First-principles data

At the HSE06 level, the (010) ordered RuSe0.5S1.5 surface in P21, monoclinic (2 S termination above 2 Ru, from the bulk band edges) shows an ionization potential (IP) of 5.88 eV.
According to r2SCAN+rVV10, the (0001) surface of K6Na3AlSb4 (potassium sodium aluminum antimonide) in P63/mmc, hexagonal (a half layer of Sb termination above 3 K, from the bulk band edges) has an ionization potential (IP) of 2.84 eV.
According to HSE06, the (110) surface of KH (potassium hydride) in Fm-3m, cubic (a half layer of KH termination above KH, from the bulk band edges) has an ionization potential (IP) of 4.59 eV.
According to HSE06, the (001) surface of MgV4O10 (magnesium vanadium oxide) in P-1, triclinic (O termination above V, from the bulk band edges) has an ionization potential (IP) of 9.08 eV.
At the r2SCAN+U level, the (001) surface of Sc3WO7 (scandium tungsten oxide) in C2221, orthorhombic (a half layer of Sc2O3 termination above 2 O, from the bulk band edges) shows an ionization potential (IP) of 4.73 eV.
At the HSE06 level, the (0001) surface of Sr3Mg2Cu2Sb4 (strontium magnesium copper antimonide) in P-3m1, trigonal (Mg termination above Sb, from the bulk band edges) shows an ionization potential (IP) of 3.20 eV.
At the HSE06 level, the (111) CuPO3F surface in P-1, triclinic (OF termination above Cu, from the bulk band edges) shows an ionization potential (IP) of 8.38 eV.
According to HSE06, the (101) surface of Ga2GeTe in I-42d (ending in half a plane of Ga over Te, from the bulk band edges) has an ionization potential (IP) of 4.83 eV.
At the r2SCAN+U level, the (011) Ni3(BO3)2 surface in Pnnm, orthorhombic (O termination above NiO, from the bulk band edges) shows an ionization potential (IP) of 6.26 eV.
According to r2SCAN+rVV10, the (001) surface of Cu4HfTe4 in I-42m (ending in Cu over 2 Te, from the bulk band edges) has an ionization potential (IP) of 4.18 eV.
At the HSE06 level, the (01-12) surface of Ca2Hf7O16 (calcium hafnium oxide) in R-3, rhombohedral (O termination above O and Hf, from the bulk band edges) shows an ionization potential (IP) of 7.07 eV.
According to r2SCAN, the (101) BeAl2SiN4 surface in I-42m, tetragonal (a half layer of Be termination above N, from the bulk band edges) has an ionization potential (IP) of 6.47 eV.
At the r2SCAN level, the (100) δ′-SrSiO3 surface (O termination above O and Si, from the bulk band edges) shows an ionization potential (IP) of 7.28 eV.
According to HSE06, the (11-20) surface of Ni2ScSbO6 in R3 (ending in O over 2 O, from the bulk band edges) has an ionization potential (IP) of 8.20 eV.
At the HSE06 level, the (110) surface of MgScRhO4 (magnesium scandium rhodium oxide) in Imma, orthorhombic (a half layer of Mg termination above 2 O, from the bulk band edges) shows an ionization potential (IP) of 5.28 eV.
According to HSE06, the (31-1) surface of Sr2V3O8 (strontium vanadium oxide) in C2/m, monoclinic (O termination above O and V, from the bulk band edges) has an ionization potential (IP) of 5.74 eV.
At the r2SCAN level, the (120) surface of Nb9O21(PO4) in I-4, tetragonal (O termination above O, O, O and O, from the bulk band edges) shows an ionization potential (IP) of 8.24 eV.
According to r2SCAN, the (110) surface of V4Co5Sb5 (vanadium cobalt antimonide) in I-4, tetragonal (a half layer of Sb termination above Co, from the bulk band edges) has an ionization potential (IP) of 4.77 eV.
According to r2SCAN+rVV10, the (110) surface of Ag3CuIn4Te8 (silver copper indium telluride) in P-4, tetragonal (Te termination above Ag2In2Te2, from the bulk band edges) has an ionization potential (IP) of 5.08 eV.
According to r2SCAN, the (001) La(H2PO2)3 surface in P-1, triclinic (H2P termination above O, from the bulk band edges) has an ionization potential (IP) of 6.90 eV.
At the r2SCAN level, the (110) AgAlSeS surface in I212121, orthorhombic (Se termination above AgAl, from the bulk band edges) shows an ionization potential (IP) of 6.16 eV.
At the HSE06 level, the (11-1) AgGaTeSe surface in Cc, monoclinic (Ag termination above Se, from the bulk band edges) shows an ionization potential (IP) of 5.40 eV.
According to HSE06, the (130) BaBiO2Cl surface in Cmcm, orthorhombic (BiO2Cl termination above Ba, from the bulk band edges) has an ionization potential (IP) of 5.58 eV.
At the r2SCAN level, the (010) Cs2Zn(N3)4 surface in Pca21, orthorhombic (Cs (out of Cs2N2) termination above a half layer of N, a half layer of N, a half layer of N, CsN2 (out of Cs2N2) and N, from the bulk band edges) shows an ionization potential (IP) of 4.69 eV.